DFT results

clean Ir(111), band of the umbrella of CH3 bonded to N (mixed with the antisymmetric deformation of CH3 bonded to N; 3 modes per cell) at the reacting site before the step NMe2* + H* → HNMe2 (earlier: HNMe2 dissociates at a bond to H), in-plane cell area of 1.0 nm² by rev-vdW-DF2 (remark: such values missed their lab check in r2SCAN+rVV10) => intensity-weighted band center in the harmonic approximation 1395 1/cm
TiAl3 (I4/mmm, tetragonal), Rh impurity, chemical-potential range limited by precipitation of the pure elements or by vacancies forming spontaneously, without other compounds as competing phases by r2SCAN meta-GGA (remark: this method missed its lab check; this route is in doubt) => activation energy for Al-vacancy-mediated diffusion at equilibrium under Ti-rich conditions, referenced to the most stable site 2.90 eV, equilibrium activation energy for diffusion by the Al vacancy mechanism, relative to its most stable site (Al-rich limit) 5.09 eV
(CH3)3CN-precovered Mo(321) (3.0 (CH3)3CN per nm²) with adsorbed COOH, in-plane cell area 1.67 nm² by RPBE//rev-vdW-DF2 (remark: the same calculation in rev-vdW-DF2 missed its lab check on clean surfaces; the layer rearranges into a lower form than its reference; the search may have missed a lower arrangement of the layer) => E_f [H2O(g)/CH4(g)/H2(g) reference] 2.02 eV
Ru (P6_3/mmc, no. 194), Cl-O complex (off-center substitutional Cl at the Ru site, interstitial O), 96-site supercell, 3.02 Å apart, sharing no host neighbours, Cl beside 3 Ru, O beside 4 Ru by r2SCAN meta-GGA => d_min(O-Ru) 1.88 Å
Ge(110) with a monolayer of H (one on each outermost Ge atom), etch step (*Ge)(*GeH)2Ge• + SF4(g) → (*Ge)(*GeH)2GeF + SF3(g) (the dangling bond taking F from SF4), simulation cell of 1.36 nm² by r²SCAN+rVV10 (remark: a structure isn't fully relaxed; its k-points omit Γ, so the gap may be too wide) => E_HOMO of the reacted slab (E_vac = 0, any gas product removed) -5.18 eV, E_LUMO − E_vac of the slab (after the step, any gaseous product desorbed) -3.05 eV
cubic Y2O3, N_O-Hf_Y associate, charge +1, spin 1/2, on the Y site with 6 O at a mean 2.28 Å, about C1 symmetry, nucleus: Hf with 5 O at 2.10 to 2.18 Å and 1 N at 2.14 Å, part of the defect, 2.14 Å from the atom with the most spin by DD-PBE0 on HSE06 geometries (remark: the isotropic part lacks core polarization) => isotropic hyperfine coupling constant of ¹⁷⁷Hf -31.0 MHz, ¹⁷⁷Hf dipolar HFC A_dip (A∥ = A_iso + 2A_dip) -0.60 MHz
In-Ga-Zn oxide (amorphous, 1:3:2 metal atomic ratio), O atom (bonded to 2 Ga and 1 Zn; 3.35 Å from the defect) at an O vacancy (charge +2; the missing O was bonded to 2 In and 1 Ga; nearest metals In at 2.2 Å, Ga at 2.8 Å, In at 3.0 Å, Zn at 3.2 Å and Ga at 3.3 Å) by r2SCAN meta-GGA (remark: not checked against measurements; a learned potential made the glass; without the cell's charged background, about 0.2 eV higher per unit of positive charge; with the core hole its sign may differ) => initial-state ΔBE(O 1s) vs. the O mean in the defect-free film -0.18 eV, ΔEB(O 1s, initial state) with respect to the same site in the defect-free cell 0.05 eV
hydroxylated α-Al2O3(0001), with 15.3 bridging OH per nm², band of the O-H stretch of hydrogen-bonded OH bonded to two Al (the 2nd highest in wavenumber of 4 such; one mode per cell) at the reacting site after the step O-H* + (O)2HfCl2* → (O)3HfCl* + HCl (earlier: HfCl4 binds at O-H and loses Cl as HCl, then the grafted group loses Cl as HCl to another O-H), 1.4 nm² cell by r²SCAN+rVV10 (remark: the product may have lower forms) => d_avg of the bonds involved in the stretching mode 0.962 Å, axial component of the bond's Cartesian interatomic force constant 47.6 eV/Å², H···O hydrogen-bond length 2.01 Å
amorphous Ga2O3, one triplet O2 molecule by r²SCAN+rVV10 (remark: not checked against measurements; a learned potential made the glass; the search can miss sites where the gas takes an electron or reacts; in some cells the gas only turns or shifts at the saddle, or the gas is partly an ion, which semilocal DFT favours, or some of the gas's spin passes to the glass, or the barrier is only a lower bound for its path, or a lower path may be missing) => activation energy for permeation, from the gas phase to the top of the easiest path through the glass (median of 5 cells) 3.04 eV, gas permeation activation barrier with zero-point vibrational energy (free gas to the highest point on the easiest path through the amorphous matrix, median for 5 cells) 3.09 eV, activation energy for diffusion, from the most stable site to the top of the easiest path through the glass (median of 5 cells) 2.50 eV, activation energy for diffusion with ZPE correction (peak of the most favourable route through the glass, measured from the lowest-energy site, median across 5 cells) 2.50 eV
bare CoSi2(111), ending in a Si-Co-Si trilayer, ordered monolayer of the amine C8H19N (R-NH2 → RNH2*, R = octyl), packing density 5.47 molecules/nm², 2 per supercell by rev-vdW-DF2 (remark: this kind of calculation missed its lab check; such tilts were far too large; not every molecule is bonded to the surface) => mean tilt angle θ of the tails relative to the surface normal 35.5 degrees
crystalline InGaZnO4 (R3m) at a substitutional Re doping level of 1.4×10²¹/cm³ (Ga-site fraction 11.1%), Ga/Zn layer-ordered crystal, periodic neutral dopants on Cs sites, pristine r2SCAN cell, no SOC by HSE06 on r²SCAN geometries (remark: not checked against measurements; another form is close in energy, and other methods may prefer it) => calculated mean energy of the lowest majority-spin Re d level in the gap above the valence band edge 1.41 eV, calculated bottom of the lowest majority-spin Re d level in the gap (above the valence band edge) 1.40 eV, calculated top of the lowest majority-spin Re-d gap state relative to the VBM 1.41 eV, occupancy of the lowest-lying majority-spin Re d gap state 100 %, share on Re of the lowest majority-spin Re d level in the gap 66 %
uncoated ZrN(100) substrate, ordered monolayer of the phosphonic acid C4H11O3P (R-PO(OH)2 → RPO3H* + ½ H2, R = butyl) by optB88-vdW on rev-vdW-DF2 geometries (remark: not checked against measurements; a small difference, which magnifies errors) => incremental reaction energy per added molecule (3.18 → 3.82 nm⁻², negative if exothermic) -4.3 eV, incremental reaction energy per added molecule (3.82 → 4.77 nm⁻², negative if exothermic) -4.6 eV
sinoite (Si2N2O), P_Si-F_O associate, ground-state configuration in each charge state by r2SCAN meta-GGA (remark: not checked against measurements) => P_min (q = 0), lowest principal value of the elastic dipole tensor Pij (P > 0 for expansion) 4.0 eV, second-largest principal component of the elastic dipole tensor for charge state 0 (positive if the defect expands the lattice) 7.1 eV, largest eigenvalue of the defect force-dipole tensor at charge 0 (positive when the defect expands the lattice) 11.6 eV
clean W(110), band of the C-C stretch of CH bonded to two C and W (the 2nd highest in wavenumber of 3 such; one mode per cell) at the reacting site after the step aniline → NHPh* + H* (aniline dissociates at a bond to H), in-plane cell area of 1.1 nm² by rev-vdW-DF2 (remark: such values missed their lab check in r2SCAN+rVV10; the product may have lower forms) => harmonic frequency ω 1274 1/cm
clean (010) face of orthorhombic NiSi (Pnma, shortest axis b), surface Si atom (bonded to 4 Ni and Si, and to N of the adsorbate; 0.1 Å above the adsorbate-free surface's top heavy atom; one of 2 alike) beside intact adsorbed Hf(NMe2)4, surface concentration Γ = 0.44 nm⁻² by r²SCAN ΔSCF on r²SCAN+rVV10 geometries (remark: its lab check passed, but had no case like this; the thin slab distorts; the surface is metastable, as it has a lower form; partly dissociated, with a bond stretched by over 18%) => Si 2p3/2 binding energy (referenced to the Fermi level, calibrated to one measured line) 99.68 eV, Si 2p3/2 relative binding energy (substrate line set to zero) 0.11 eV, initial-state contribution to the Si 2p3/2 core-level shift relative to the substrate peak 0.01 eV, Si 2p3/2 XPS shift due to final-state effects, measured from the substrate's own peak 0.10 eV
shorted thin-film capacitor of wurtzite-structured Al0.67Sc0.33N(0001) with Ti-terminated TiN(111) as top and bottom electrodes, 8 cation planes thick, ordered alloy with zigzag chains of the rarer cation, rock-salt TiN strained to fit the film, abrupt single-domain model, with W in place of the metal of the electrode's first plane at its top interface, polarized away from the top interface, at the interface that the polarization points away from by r²SCAN+rVV10 (remark: not checked against measurements; the electrode is strained by up to 5.6%; an electrode reconstructed) => number of contacts per unit area between film N and electrode W atoms 25.3 per nm², minimum N(film)–W(electrode) interatomic distance d_min 2.26 Å, avg. contact length, film N to electrode W 2.33 Å, number of contacts per unit area between film Al and electrode W atoms 14.5 per nm², minimum Al(film)–W(electrode) interatomic distance d_min 2.64 Å, avg. contact length, film Al to electrode W 2.85 Å